Calculations on a single gas-phase pair of neutral Al and Rh atoms (lowest electronic state found, head-on collision, vs. center-of-mass energy) with scalar-relativistic PBE0 (remark: not checked against measurements) yield a distance of closest approach at 1 eV of 1.649 Å, a distance of closest approach at 3 eV of 1.575 Å, a distance of closest approach at 10 eV of 1.423 Å, a distance of closest approach at 30 eV of 1.229 Å, a distance of closest approach at 100 eV of 0.988 Å and a distance of closest approach at 300 eV of 0.750 Å.

With scalar-relativistic CCSD(T), we obtain for a single gas-phase pair of neutral Rh and Re atoms (lowest electronic state found, head-on collision, vs. center-of-mass energy) (remark: not checked against measurements; lacks spin-orbit coupling, which matters here) a distance of closest approach at 3 eV of 1.718 Å, a distance of closest approach at 10 eV of 1.571 Å, a distance of closest approach at 30 eV of 1.395 Å and a distance of closest approach at 100 eV of 1.170 Å.

Calculations on a single gas-phase pair of neutral He and Tl atoms (lowest electronic state found, head-on collision, vs. center-of-mass energy) with scalar-relativistic PBE0 (remark: not checked against measurements; lacks spin-orbit coupling, which matters here) yield a distance of closest approach at 1 eV of 1.898 Å, a distance of closest approach at 3 eV of 1.584 Å, a distance of closest approach at 10 eV of 1.253 Å, a distance of closest approach at 30 eV of 0.976 Å and a distance of closest approach at 100 eV of 0.700 Å.

Calculations on a single gas-phase pair of neutral Mn and Bi atoms (lowest electronic state found, head-on collision, vs. center-of-mass energy) with scalar-relativistic ωB97M-V (remark: not checked against measurements; lacks spin-orbit coupling, which matters here) yield a distance of closest approach at 1 eV of 2.134 Å, a distance of closest approach at 3 eV of 1.971 Å, a distance of closest approach at 10 eV of 1.727 Å, a distance of closest approach at 30 eV of 1.466 Å, a distance of closest approach at 100 eV of 1.169 Å and a distance of closest approach at 300 eV of 0.905 Å.

Calculations on a single gas-phase pair of neutral F and S atoms (lowest electronic state found, head-on collision, vs. center-of-mass energy) with scalar-relativistic r2SCAN (remark: not checked against measurements) yield a distance of closest approach at 1000 eV of 0.3431 Å and a distance of closest approach at 3000 eV of 0.2103 Å.

Calculations on a single gas-phase pair of neutral Ne and Rb atoms (lowest electronic state found, head-on collision, vs. center-of-mass energy) with scalar-relativistic PBE0 (remark: not checked against measurements) yield a distance of closest approach at 1 eV of 2.143 Å, a distance of closest approach at 3 eV of 1.858 Å, a distance of closest approach at 10 eV of 1.539 Å, a distance of closest approach at 30 eV of 1.225 Å, a distance of closest approach at 100 eV of 0.905 Å and a distance of closest approach at 300 eV of 0.681 Å.

With scalar-relativistic PBE0, we obtain for a single gas-phase pair of neutral Na and Tl atoms (lowest electronic state found, head-on collision, vs. center-of-mass energy) (remark: not checked against measurements; lacks spin-orbit coupling, which matters here) a distance of closest approach at 1 eV of 2.207 Å, a distance of closest approach at 3 eV of 1.956 Å, a distance of closest approach at 10 eV of 1.620 Å, a distance of closest approach at 30 eV of 1.326 Å and a distance of closest approach at 100 eV of 1.038 Å.

Calculations on a single gas-phase pair of neutral Mn and Br atoms (lowest electronic state found, head-on collision, vs. center-of-mass energy) with scalar-relativistic r2SCAN (remark: not checked against measurements) yield a distance of closest approach at 1000 eV of 0.560 Å and a distance of closest approach at 3000 eV of 0.3899 Å.